CdCl<sub>2</sub> (cadmium dichloride) (P-3m1) by PBE+D3 (remark: doubtful: it includes the strain energy of another functional's geometry) -> enthalpy of formation -1.18 eV/atom; vs lab value: CdCl2 (C19, R-3m): formation enthalpy -391.5 kJ/mol (298.15 K)